Simulation summary

NaLi2CuTiSe4 (space group P-42m, No. 111) (external pressure of 1 GPa) was studied in hybrid DFT (HSE06), where its theoretical direct band gap equals 2.972 eV. A sheet of GeInSbTe4 (keeping the GeBiSbTe4 lattice) was studied in DFT-PBEsol, where its theoretical direct band gap equals 0.724 eV. K2AgGaCl6 (space group Fm-3m, No. 225) was studied in HSE06@PBE, where its theoretical direct band gap equals 2.045 eV. Measurements on unstrained Ag2O (Pn-3m) find a band gap of 1.2 eV (approximate value). cuprite-type Ag2O ((001) plane strained biaxially by -0.8%) was studied in hybrid DFT (HSE06), where its theoretical direct band gap equals 1.217 eV.